formula & symmetry & case & functional & remark & result \\
\hline
CaFeOTe & P21/m & - & PBE0 & - & max. atomic spin moment m$_s$ 3.531 Bohr magnetons \\
VTe$_2$ (vanadium ditelluride) & No. 164 & shear strain of +2.4% between the [1$\bar{1}$00] and [0001] directions & HISS & - & max. atomic spin moment m$_s$ 2.043 Bohr magnetons \\
NaO$_4$PV & No. 82 & - & r2SCAN+D3(BJ) & - & max. atomic spin moment m$_s$ 2.294 Bohr magnetons \\
Cl$_5$CoFSn & No. 1 & P = 2 GPa & DFT-HSE06 & - & max. atomic spin moment m$_s$ 2.683 Bohr magnetons \\
Bi$_2$CoO$_6$ & No. 162 & +0.8% uniaxial deformation along [0001] & DFT-r2SCAN & - & max. atomic spin moment m$_s$ 2.708 Bohr magnetons; energy relative to the unstrained structure 0.259 meV atom⁻¹ \\
CaMgVI6 & P312 & -1% biaxial strain in the (0001) plane & r2SCAN+rVV10 & - & max. atomic spin moment m$_s$ 2.649 Bohr magnetons \\
MnSe (manganese(II) selenide) & No. 166 & - & WC & - & max. atomic spin moment m$_s$ 3.980 Bohr magnetons \\
BaLaO$_6$RuSr & No. 146 & +1.5% uniaxial deformation along [11$\bar{2}$0] & r2SCAN+rVV10 & not the ground state & max. atomic spin moment m$_s$ 1.806 Bohr magnetons \\